According to r²SCAN, a (010)-oriented Hf3PTe3 surface in P21/m (film 7.6 angstroms in thickness) has a surface energy γ of 1.0 J m-2.
At the r2SCAN+SOC level, the (110) facet of Ti4Pt5Zn intermetallic in P4/mmm (film 7.9 angstroms in thickness) (remark: doubtful: it includes the strain energy of another functional's geometry) shows a surface energy γ of 2.2 J m-2.
According to r²SCAN, the (11-20) facet of francium chromium selenide FrCrSe2 in R3m (film 3.9 angstroms in thickness) has a surface energy γ of 0.2 J m-2.
According to r2SCAN+rVV10, a Mg atom occupying an In lattice site in a sheet of InGaSeTe (1 in every 9 substituted) (remark: doubtful) has a substitution energy E_sub of 0.0 eV.
At the r²SCAN level, a Ge atom occupying a Pt lattice site in L11 PtCu (1 in every 16 substituted) (remark: doubtful) shows a substitution energy E_sub of 0.5 eV.
According to r2SCAN+rVV10, a sheet of ZrSnSe4 in Imm2 (1 layer) (remark: doubtful) has a VBM depth below vacuum of 5.7 eV.
At the r²SCAN level, Zn2In3MnS8 in R-3m shows an electronic DOS in a window of about ±0.4 eV centered on the Fermi energy of 0.143 states/eV per atom, a spin polarisation in the vicinity of the Fermi level of 99.32 % and a largest atomic spin magnetic moment of 3.975 μB.
According to SCAN+rVV10, CrAsTe in Pca21 has a magnetic moment of 1.0 μB/atom.
According to HSE12, the titanium germanide Ti3Ge in I4/mmm has an electronic DOS in a window of about ±0.4 eV centered on the Fermi energy of 0.585 states/eV per atom.
According to LDA, the (100) facet of strontium cadmium arsenide Sr2CdAs2 in Cmc21 (film 6.6 angstroms in thickness) has a CBM depth below vacuum of 3.4 eV.
According to PBEsol, the hafnium chromium arsenide HfCrAs in P-62m has an electronic DOS in a window of about ±0.4 eV centered on the Fermi energy of 0.744 states/eV per atom.
At the PBEsol level, the (11-20) facet of zirconium indium carbide Zr6InC in R-3 (film 8.5 angstroms in thickness) shows a calculated bandgap energy of 0.0 eV.